First-principles data

- AgRbI$_2$O$_6$ [Pm]: r2SCAN (remark: without LO-TO splitting) maximum zone-center phonon frequency (no LO-TO splitting) 800 cm^-1
- W$_2$GaAlLu$_2$O$_{12}$ [P$\bar{3}$]: PET-OMAD-S (machine-learned potential) second-order elastic constant C$_{44}$ 57.72 GPa, VRH Poisson's ratio 0.218, longitudinal acoustic velocity (polycrystalline average) 4.623 km/s, aggregate shear-wave velocity V$_S$ 2.777 km/s, θ$_D$^el 403.5 K
- SnCuHf [P6$_3$mc], +1% axial strain in the [1$\bar{1}$00] direction: PBEsol V/N 18.0 A^3/atom
- MgZn2Te3 [Imm2]: optB88-vdW formation energy -0.61 eV atom⁻¹
- AlGa$_3$PAs$_3$ [Pmm2]: r2SCAN (remark: without LO-TO splitting) maximum zone-center phonon frequency (no LO-TO splitting) 418 cm^-1
- B$_4$AsP$_3$ [P$\bar{4}$3m]: GFN1-xTB (tight binding) CBM effective mass 0.44 m₀
- lead(II) chloride [P2$_1$/m], +1.5% biaxial strain parallel to (100), zero out-of-plane strain: LAK (remark: doubtful: the k-points may have missed a band edge, or a crossing of bands) calculated direct gap E$_g$,dir 4.284 eV; vs experiment: unstrained PbCl2 (orthorhombic, Pnma): band gap 4.88 eV (298 K)
- Ba$_2$OPo [P4/nmm]: PBEsol V/N 32.0 A^3/atom